DFT results

crystal & method & result \\
\hline
crystal of GaP with beryllium doping of 10^19.88 per cm³, thermally annealed at 550 °C following 1000 °C growth at anion share 0.6 under hydrogen at 10^−1 bar & VASP (PBEsol) & log₁₀ of the free-hole density nh in cm⁻³ 19.88; log10 of the compensating charge concentration in cm⁻³ 15.86; supersaturation of the dopant -0.227 eV \\
SnS, doped with 10^18.8 cm⁻³ Tl, grown at 300 °C with anion share 0.7 & VASP (PBEsol with hybrid band edges) & log₁₀ of the free-hole density nh in cm⁻³ 18.80; acceptor energy level 0.00175 eV; log10 of the compensating charge concentration in cm⁻³ 12.07; solid solubility as log10(atoms/cm³) 19.80; supersaturation of the dopant -0.251 eV \\
AlAs + 45% GaAs (dopant: C at 10^19.55/cm³, growth conditions: 900 °C and anion share 0.7) & VASP (PBEsol with hybrid band edges) & log₁₀ of the free-hole density nh in cm⁻³ 18.58; log10 of the compensating charge concentration in cm⁻³ 19.02; solid solubility as log10(atoms/cm³) 14.91; supersaturation of the dopant 1.36 eV \\
gallium-doped silicon grown at 800 °C with a dopant concentration of 10^20.07 cm⁻³ & our DFT code (r²SCAN) & log₁₀ of the free-hole density nh in cm⁻³ 20.07; acceptor energy level 0.0398 eV; supersaturation of the dopant 0.0758 eV \\
Ge, doped with 10^20.5 cm⁻³ Ga, grown at 900 °C & our DFT code (r²SCAN) & log₁₀ of the free-hole density nh in cm⁻³ 20.50 \\
Zn/Te co-doped GaSe (Zn: 10^18.05 cm⁻³, Te: 10^20.7 cm⁻³, growth temperature: 900 °C, anion share: 0.8) & VASP (PBEsol with hybrid band edges) & log₁₀ of the free-hole density nh in cm⁻³ 15.24; supersaturation of the dopant -0.158 eV \\
GaP (dopant: Zn, doping density: 10^17/cm³, growth: 900 °C at anion share 0.75) & VASP (PBEsol) & log₁₀ of the free-hole density nh in cm⁻³ 16.98; log10 of the compensating charge concentration in cm⁻³ 14.31; solid solubility as log10(atoms/cm³) 20.12; supersaturation of the dopant -1.18 eV \\
SnSe (dopant: Na, doping density: 10^18.8/cm³, growth: 300 °C at anion share 1) & VASP (PBEsol) & log₁₀ of the free-hole density nh in cm⁻³ 19.54; supersaturation of the dopant -0.319 eV \\
WSe2 (dopant: Ta, doping density: 10^17.4/cm³, growth: 1050 °C at anion share 0.3) & VASP (PBEsol) & log₁₀ of the free-hole density nh in cm⁻³ 17.28; acceptor energy level 0.0789 eV; solid solubility as log10(atoms/cm³) 21.18; supersaturation of the dopant -1.58 eV \\
BP, doped with 10^20.37 cm⁻³ Be, grown at 1100 °C with anion share 0.35 & VASP (PBEsol) & log₁₀ of the free-hole density nh in cm⁻³ 20.37; acceptor energy level 0.0710 eV; solid solubility as log10(atoms/cm³) 19.74; supersaturation of the dopant 0.356 eV \\
GaP with 20% GaAs, doped with 10^16.5 cm⁻³ Hg, grown at 725 °C with anion share 0.5 and 10^−1.5 bar of hydrogen, annealed at 375 °C & HSE (33% exact exchange) defect energies in mass action & log₁₀ of the free-hole density nh in cm⁻³ 16.39; supersaturation of the dopant -0.00354 eV \\
Al-doped 4H-SiC (N_Al = 10^17.9 cm⁻³, T_growth = 1400 °C, anion share = 1) & VASP (PBEsol with hybrid band edges) & log₁₀ of the free-hole density nh in cm⁻³ 15.82; log10 of the compensating charge concentration in cm⁻³ 12.87; supersaturation of the dopant -0.693 eV \\